| Formula | Symmetry | System | Functional | Result |
|---|---|---|---|---|
| KCaCO3F | P-6m2 | (11-20) surface, 5.2 Å film | r2SCAN+D3(BJ)-ATM | electron affinity 1.25 eV |
| omega-Ti(0001) surface | - | 7.5 Å film | DFT (PBE) | density of states within about 0.2 eV of the Fermi energy 1.523 states/eV per atom |